Calculated properties

Compound & Space group & Method & Unscreened plasma frequency [eV] & Root-mean-square Fermi velocity [×10⁵ m/s] & Figure of merit ρ0λ [×10⁻¹⁶ Ω m²] & min. plasma freq. [eV] & max. plasma freq. [eV] & ρλ product along the best axis [×10⁻¹⁶ Ω m²] \\
\hline
Ca3PdIn3Sn2 & P-62m & r²SCAN & 3.32 & 6.29 & 30.2 & 3.31 & 3.34 & 27.5 \\